Simulation summary

| Compound | Case | Functional | Remark | Common logarithm of the barrier-crossing rate coefficient in s⁻¹ at 400 °C | Common logarithm of the barrier-crossing rate coefficient in s⁻¹ at 600 °C | Common logarithm of the barrier-crossing rate coefficient in s⁻¹ at 800 °C | Common logarithm of the barrier-crossing rate coefficient in s⁻¹ at 1000 °C |
|---|---|---|---|---|---|---|---|
| otherwise hydrogen-terminated Si(001)-2×1 surface | reaction CH2CH(CH3)2* → H* + CH2C(CH3)2(g) (β-hydride elimination; the group's β H atom goes to the Si atom that bore the alkyl) at the two atoms of one dimer (Si-CH2CH(CH3)2 and Si-H), in-plane supercell area of 2.36 nm² | transition-state theory on rev-vdW-DF2//r2SCAN+rVV10 | not checked against measurements | -6.2 | -1.7 | 1.1 | 3.1 |